* (110) face of bare tantalum, ordered monolayer of the alcohol C12H26O (R-OH → RO* + ½ H2, R = dodecyl), 3.72 × 10¹⁴ molecules/cm², 2 per cell: optB88-vdW on rev-vdW-DF2 geometries (remark: this kind of calculation missed its lab check; such changes were mostly too negative; noisy by about 0.05 eV) change in work function on coating -2.08 eV